First-principles data

Crystal; Symmetry; Functional; Remark; Result; experiment
La2Mo6S9; P-1; DFT-HSE06; -; "calculated least direct gap 1.82 eV; calculated band gap with spin-orbit coupling 1.74 eV"; -
Sc6WO12; R-3; DFT-HSE06; -; "calculated least direct gap 4.83 eV; calculated band gap with spin-orbit coupling 4.61 eV"; -
Hg2CdTeSe2; Cmc21; DFT-HSE06; -; "calculated least direct gap 0.45 eV; calculated band gap with spin-orbit coupling 0.28 eV"; -
silicon monoselenide (SiSe); Cmcm; DFT-HSE06; -; "calculated least direct gap 1.12 eV; calculated band gap with spin-orbit coupling 1.11 eV"; -
NaSmS2; R-3m; r²SCAN+rVV10; 4f levels left out; calculated least direct gap 3.18 eV; -
cadmium tin phosphide chalcopyrite; -; DFT-HSE06; -; "calculated least direct gap 1.14 eV; calculated band gap with spin-orbit coupling 1.13 eV"; band gap = 1.15 eV (chalcopyrite), band gap = 1.17 eV (chalcopyrite, 298 K, direct)
Tl2ReTc3O16; P1; DFT-HSE06; -; "calculated least direct gap 1.92 eV; calculated band gap with spin-orbit coupling 1.80 eV"; -
NaBaSr2CuSc2O5Te2; Cmme; DFT-HSE06; -; "calculated least direct gap 2.92 eV; calculated band gap with spin-orbit coupling 2.68 eV"; -